DFT results

At the r²SCAN+rVV10 level, In4 Li3 Y1(0001) surface (R-3m) shows a γ_surf of 0.84 J/m^2.
According to r²SCAN, Ti3GaC (Cmcm) has a phonon contribution to the resistivity at T = 300 K along the best-conducting axis of 16.48 μΩ cm.
According to r²SCAN, monoclinic AlNbO4 (C2/m) has an ion-clamped dielectric constant (r²SCAN) of 3.87.
At the r²SCAN level, Ba2 Ca1 O3(10-12) surface (P-3m1) shows a VBM depth below vacuum of 3.25 eV.
At the r²SCAN level, LaAg2In (Fm-3m) shows a mass density of 8.34 g/cm³, a signed distance to the hull of all other phases (positive above) of 16 meV per atom and a D(EF) of 0.35 per eV per atom.
According to r²SCAN, Bi3 Ca3 Rh2 (Cmcm) has a net magnetization of 0.00 μB/atom.
At the r²SCAN level, Ge1 N4 Si1 Zn2(101) surface (P21) (remark: may be polar) shows a γ_surf of 2.07 J/m^2.
According to r²SCAN, Ge1 O5 Pb1 Sr1 (C2/c) has a V/N of 14.4 Å³ per atom.